First-principles data

V₂MoAu [P4/mmm] | r2SCAN (remark: metallic, and in good metals electrons carry most of the heat) | ratio of bulk modulus to shear modulus 2.13 | longitudinal wave velocity 5.26 km/s | transverse acoustic velocity 2.83 km/s | Debye velocity 3.16 km/s | θD 381 K | minimum lattice contribution to the thermal conductivity 1.0 W m-1 K-1
V₆W₂Al [C2/m] | r2SCAN | formation energy -0.07 eV atom⁻¹
FeTi₂O₅ [C2/c] | r²SCAN+U | formation energy -2.84 eV atom⁻¹
BaPd(SO₄)₂ [C2/m] | r2SCAN | dE_g/dP -19.9 meV/GPa | theoretical dE_g/d ln V 0.42 eV | theoretical rate of change of the minimum vertical gap with the natural logarithm of volume 0.41 eV | bulk modulus B 21.2 GPa
FrPbF₃ [R3c] | r2SCAN | conduction-band density-of-states effective mass 1.6 m_0 | effective conduction band density of states (300 K) 5e+19 per cm³ | energy separation between the two lowest conduction bands 0.00 eV | mh 0.59 m_0 | hole density-of-states effective mass 0.57 m_0 | effective density of states for holes at T = 300 K 1.1e+19 per cm³
Ta₇Fe₆ [R3̄m] | r2SCAN | worst-axis ρ0λ 44.5 ×10⁻¹⁶ Ω m²
C₁₆H₁₂Cl₂CoN₈ [P1̄] | r²SCAN+rVV10 | number of electrons in occupied 1s states per H atom 0.6 | centroid of the occupied H 1s PDOS (E_VBM = 0) -6.72 eV | number of electrons in occupied 3p states per Cl atom 5.1 | centroid of the occupied Cl 3p PDOS (E_VBM = 0) -3.79 eV
KHTeOF4 [P21] | r2SCAN | first-neighbor distance r(H–O) 0.98 Å | first-neighbor distance r(H–F) 1.71 Å | first-neighbor distance r(Te–O) 1.91 Å | first-neighbor distance r(Te–F) 1.99 Å | first-neighbor distance r(K–F) 2.58 Å